Simulation summary

| formula | symmetry | functional | result |
|---|---|---|---|
| Ca8HgGe15O40 | P1 | r2SCANh | formation energy -2.17 eV/atom |
| Si2BP | I-42d | GW (G0W0 from r2SCAN) | calculated energy band gap 1.07 eV |
| Hf3Si2S | Pmmn | DFT (r2SCAN) | calculated energy band gap 0.00 eV |
| Tb2MgNi2 | P4/mbm | DFT (r2SCAN) | mass per unit volume 7.61 g/cc; decomposition energy (negative if stable) 4 meV per atom; total density of states (TDOS) at EF 0.73 per eV per atom |
| CsTaO3 | Fd-3m | hybrid DFT (HSE06) | calculated energy band gap 4.59 eV |
| RuRh2 | R-3m | DFT (r2SCAN) | G 171 GPa; Young's modulus of elasticity 431 GPa |
| WIr4Pb | I4/mmm | DFT (r2SCAN) | magnetization M 0.00 μB/atom |
| LiMg15Al2Te18 | P-1 | DFT (r2SCAN) | decomposition energy (negative if stable) 37 meV per atom |